Calculated properties

HSE06 run on orthorhombic ordered Mg0.5Hg0.5S (Pmn2_1) finished: calculated smallest direct gap = 2.673 eV
r2SCAN+D3(BJ) run on orthorhombic W2TiC2 (Immm), cell parameters taken from TiV2C2 finished: density of states within about 0.2 eV of the Fermi level = 0.509 states/eV per atom, Drude plasma energy (mean over directions) = 5.208 eV, resistivity times mean free path, ρλ (mean over directions) = 9.296 10⁻¹⁶ Ω m²
r2SCAN+rVV10 run on cubic Sn2Cu (Fm-3m) finished: volume = 22 Å³ per atom
r2SCAN run on triclinic ScSe2 (P-1) finished: lattice constant a = 3.891 Å, lattice constant b = 5.368 Å, lattice constant c = 7.389 Å, density = 4.591 g/cm³, mean distance to the nearest neighbour = 2.580 Å, mean distance from Se to its nearest neighbour = 2.529 Å
TASK run on trigonal MgGeN2 (magnesium germanium nitride) (P3m1) finished: electron effective mass = 0.20 electron masses
r2SCAN run on orthorhombic LuTaO4 (lutetium orthotantalate) (Cmcm) finished: formation energy = -3.3 eV per atom
GFN1-xTB (tight binding) run on monoclinic ordered Sn0.25Si0.375Ge0.375 (Cm) finished: longitudinal speed of sound in a polycrystal = 5.092 km/s, transverse speed of sound in a polycrystal = 2.646 km/s, elastic Debye temperature = 302.0 K
PET-MAD-S 1.6 (machine-learned potential) run on orthorhombic Ge3Si2C3 (Fmm2) (remark: without LO-TO splitting) finished: highest zone-center phonon = 734 cm⁻¹
r2SCAN run on tetragonal Ba2H2AtCl (P4mm) finished: mean electronic relative permittivity = 3.773, long-wavelength refractive index (mean over directions) = 1.942, birefringence (extraordinary less ordinary index) = -0.032
evGW0@r2SCAN run on cubic ordered Mg0.25Hg0.75S (P-43m) finished: calculated smallest direct gap = 1.182 eV
TASK run on rhombohedral NiCdC2O6 (R-3) finished: magnetic moment = 0.2 μB per atom
WC run on tetragonal WO3 (tungstic oxide) (P-42_1m), under biaxial strain of +1.5% in the (001) plane finished: energy relative to the unstrained cell = 3.471 meV/atom, mean in-plane stress, positive in tension = 2.334 GPa
PBEsol+SOC run on cubic GaCu2Ti (Fm-3m) finished: formation energy = -0.3 eV per atom
WC run on cubic CuPd2Zn (Fm-3m), under biaxial strain of -0.8% in the (110) plane finished: density of states within about 0.2 eV of the Fermi level = 0.174 states/eV per atom, mean Fermi velocity = 9.493 10⁵ m/s
PBEsol run on V2W3 (R-3m) finished: lowest optical phonon at the zone centre (negative if imaginary) = 159.7 cm⁻¹, resistivity from phonons at 300 K (in the basal plane) = 5.658 μΩ cm, resistivity from phonons at 300 K (along c) = 6.122 μΩ cm, electron-phonon coupling constant λ = 0.213, electrons' mean free path at 300 K = 16.39 nm
PBEsol run on monoclinic MgSr2TeO6 (C2/m) finished: calculated smallest direct gap = 2.744 eV
PBEsol run on hexagonal Mg3BN3 (magnesium boronitride) (P6_3/mmc), under uniaxial strain of +3% in the [1-100] direction, other dimensions fixed (remark: without LO-TO splitting) finished: highest zone-center phonon = 1792 cm⁻¹
r2SCAN+SOC run on tetragonal Zn4Au2PtRh5 (I4/mmm) finished: volume = 14 Å³ per atom
evGW@r2SCAN run on monoclinic Ca6S5Te (C2/m) finished: calculated band gap = 4.2 eV
PBEsol run on cubic Sc6Y2O (Fm-3m) (remark: doubtful) finished: phonon-limited resistivity at 300 K = 103 μΩ cm
PBEsol run on tetragonal GaCu2BSe4 (I-4) (remark: doubtful) finished: mean electronic relative permittivity = 10.70, long-wavelength refractive index (mean over directions) = 3.270
HISS+SOC run on NiCuZnAl (P4mm), on the lattice of PdCuZnAl finished: calculated band gap = 0.0 eV
HSE06 run on Cu3Zn5 (Cmmm) (remark: doubtful: it includes the strain energy of another functional's geometry) finished: formation energy = -0.1 eV per atom
LDA run on CGe2Si2 (Imm2) finished: volume = 16 Å³ per atom
r2SCAN run on LiZnP (F-43m), -1% biaxial strain in the (111) plane finished: lattice constant a = 5.671 Å, density = 3.761 g/cm³, mean distance to the nearest neighbour = 2.450 Å, shortest distance from Li to its first shell of neighbours = 2.451 Å, longest distance from Li to its first shell of neighbours = 2.470 Å, strain normal to the (111) plane = 0.358 %; vs measured: unstrained LiZnP (antifluorite type, F-43m): a = 5.78 Å
optPBE-vdW run on orthorhombic GaSrSi (Pmmm) (remark: without LO-TO splitting) finished: highest zone-center phonon = 403 cm⁻¹
SCAN run on tetragonal Ag2Ba2SeTeF2 (P4mm) (remark: doubtful: it includes the strain energy of another functional's geometry) finished: formation energy = -2.2 eV per atom
AM05 run on tetragonal PtTiZr (P4/nmm) finished: formation energy = -0.7 eV per atom
rVV10+SOC run on orthorhombic Ti2Si3C5 (Imm2) finished: calculated band gap = 1.0 eV
WC run on rhombohedral ZrSnCl6 (R-3), cell parameters taken from SnZrBr6 finished: calculated band gap = 2.4 eV
vdW-DF2 run on monoclinic VLiNa2S2Se2 (P2) finished: formation energy = -1.2 eV per atom
PBEsol run on trigonal V2Hf4CN (P-3m1) finished: density of states within about 0.2 eV of the Fermi level = 1.066 states/eV per atom, spin polarisation near the Fermi level = 19.76 %, largest spin moment on one atom = 0.819 μB